r2SCAN meta-GGA gives CoGe4Ni3Zr4 (I-42m, no. 121) (remark: doubtful: it includes the strain energy of another functional's geometry) a ZrCoGe–ZrNiGe mixing energy (P4/nmm endmembers as reference) of 5.458 meV atom⁻¹.